DFT results

Li5Fe3Si2O10 (No. 5) was studied in r2SCAN+U, where its density equals 4.07 g/cm³. Mg2IrGa intermetallic (No. 225) was studied in r2SCAN, where its density equals 8.14 g/cm³, its energy above competing phases equals 130 meV/atom, its cohesive energy equals 3.61 eV/atom and its states at Fermi level equals 0.35 per eV per atom. Within r2SCAN, Y2ZrPt2 (P4/mbm) is found to have a density of 9.66 g/cm³, a cohesive energy of 6.08 eV/atom and a states at Fermi level of 0.96 per eV per atom. Within r2SCAN, the gadolinium copper gallium phosphide Gd2Cu4Ga5P9 (No. 160) is found to have a density of 5.27 g/cm³, an energy above competing phases of 70 meV/atom, a cohesive energy of 4.01 eV/atom and a states at Fermi level of 0.15 per eV per atom. Mn3Fe2Se6 (C2) was studied in r2SCAN, where its density equals 4.59 g/cm³ and its cohesive energy equals 3.76 eV/atom. Within PBE, Al(CN2)(NH2) (No. 46) is found to have a density of 1.07 g/cm³ and a cohesive energy of 5.01 eV/atom. the lithium titanium oxide LiTi3O5 (No. 8) was studied in r2SCAN, where its density equals 4.42 g/cm³, its cohesive energy equals 6.33 eV/atom and its states at Fermi level equals 0.259 per eV per atom. Within PBE, KBa4Sb3O (I4/mcm) is found to have a density of 4.82 g/cm³, an energy above competing phases of -53 meV/atom and a cohesive energy of 3.53 eV/atom. Within r2SCAN, YCo3OsB4 (Pc) is found to have a density of 8.56 g/cm³, an energy above competing phases of -10 meV/atom, a cohesive energy of 6.13 eV/atom and a states at Fermi level of 0.25 per eV per atom. Within r2SCAN, MgAgAs-type HoPdSb is found to have a density of 9.34 g/cm³ and an energy above competing phases of -158 meV/atom. Within PBE, V7Be intermetallic (No. 200) is found to have a density of 5.85 g/cm³, an energy above competing phases of 59 meV/atom, a cohesive energy of 5.16 eV/atom and a states at Fermi level of 1.53 per eV per atom. Within r2SCAN, YNiIn intermetallic (No. 189) is found to have a density of 7.26 g/cm³, a cohesive energy of 4.27 eV/atom and a states at Fermi level of 0.88 per eV per atom. Rb4OIBr (No. 107) was studied in r2SCAN+rVV10, where its density equals 3.61 g/cm³, its energy above competing phases equals 15 meV/atom and its cohesive energy equals 2.85 eV/atom. Cs4Ag3InTe4Cl2 (No. 21) was studied in r2SCAN, where its density equals 5.21 g/cm³, its energy above competing phases equals 30 meV/atom and its cohesive energy equals 2.91 eV/atom. Within r2SCAN+rVV10, the copper oxide Cu3O4 (No. 12) is found to have a density of 5.94 g/cm³, an energy above competing phases of 52 meV/atom, a cohesive energy of 4.06 eV/atom and a states at Fermi level of 0.24 per eV per atom. As measured, Ag2ZnGeS4 (tetragonal) has a density of 4.6799 g/cm³ (calculated from X-ray lattice parameters). Within r2SCAN, kesterite Ag2ZnGeS4 (No. 82) is found to have a density of 4.66 g/cm³, an energy above competing phases of -19 meV/atom and a cohesive energy of 3.35 eV/atom. Cd2B2O5 (No. 34) was studied in r2SCAN, where its density equals 5.16 g/cm³ and its cohesive energy equals 5.23 eV/atom. Within r2SCAN, the cesium gold antimonide Cs3Au3Sb2 (No. 66) is found to have a density of 6.31 g/cm³, an energy above competing phases of 29 meV/atom and a cohesive energy of 2.73 eV/atom. Within r2SCAN, Na4CaMo2S6 (C2/m) is found to have a density of 2.95 g/cm³ and a cohesive energy of 3.96 eV/atom. Hf3AuN (R-3c) was studied in PBE, where its density equals 14.45 g/cm³, its cohesive energy equals 6.43 eV/atom and its states at Fermi level equals 0.62 per eV per atom. Ca2MnRuO6 (P21/c) was studied in r2SCAN, where its density equals 5.05 g/cm³, its energy above competing phases equals -1 meV/atom, its cohesive energy equals 5.43 eV/atom and its states at Fermi level equals 0.17 per eV per atom. the sodium nickel oxide Na5Ni3O8 (No. 12) was studied in r2SCAN, where its density equals 4.37 g/cm³, its energy above competing phases equals 43 meV/atom and its cohesive energy equals 3.97 eV/atom. Experiment gives CuAlS2 (I-42d) a density of 3.47 g/cm³ (chalcopyrite). chalcopyrite CuAlS2 was studied in r2SCAN+rVV10, where its density equals 3.53 g/cm³, its energy above competing phases equals -66 meV/atom and its cohesive energy equals 4.48 eV/atom. Within PBE, the manganese hafnium tantalum oxide Mn2Hf3Ta2O13 (No. 12) is found to have a density of 7.24 g/cm³, an energy above competing phases of 75 meV/atom and a cohesive energy of 6.96 eV/atom.